Simulation summary

Task: estimate the r²SCAN ΔSCF on r²SCAN+rVV10 geometries result for a C atom (in C9H17N2O3Zr; bonded to H, 2 C and Zr; C-C 1.42 to 1.49 Å, C-Zr 2.43 Å; one of 2 alike) of the adsorbed product of the step O-Zr(C5H5)(NMe2)2* + O3 → O-Zr(NMe2)2(C5H5O3)* (earlier: ZrCp(NMe2)3 binds at O-H and loses NMe2 as HNMe2) on hydroxylated α-cristobalite SiO2(101) (single silanols, 4.9 OH/nm²) (areal coverage of 0.61 per square nanometer) (remark: not checked against measurements; the product may have lower forms).
Answer: C 1s ΔBE relative to C bonded to H, 2 C and Zr in gaseous CpZr(NMe2)3 0.02 eV, initial-state part of the C 1s shift (relative to C bonded to H, 2 C and Zr in gaseous ZrCp(NMe2)3) 0.74 eV and final-state (screening) part of the C 1s shift (relative to C bonded to H, 2 C and Zr in gaseous ZrCp(NMe2)3) -0.72 eV